Calculated properties

A neutral Kr interstitial in Ag2CuPTe4 (I-4) (32-atom cell, from the pure elements) was studied in N12 (remark: doubtful: it includes the strain energy of another functional's geometry), where its E_f equals 1.98 eV.
A neutral Rh self-interstitial in La2Rh4AuAs3 (P-4m2, tetragonal) (supercell size: 30 atoms, reference: pure elements) was studied in MS-B86bl (remark: doubtful: it includes the strain energy of another functional's geometry), where its E_f equals 1.79 eV.
Within MACE-MPA-0 (machine-learned potential), a neutral Al vacancy (site 2 of 2) in Sr3LaTaAl3O12 (Amm2) (40-atom cell, from the pure elements) is found to have an E_f of 11.92 eV.
Within MACE-MPA-0 (machine-learned potential), a neutral O self-interstitial in Cs2ZrO3 (Cmcm, orthorhombic) (supercell size: 36 atoms, reference: pure elements) is found to have an E_f of -0.39 eV.